Computed values

[GGA-PBEsol] B5CN4 (Pmma): bulk modulus K = 367 GPa
[r²SCAN+rVV10] Hf3Ti3Os8Sn2 (Pm-3m): atomic volume = 15.9 Å³ per atom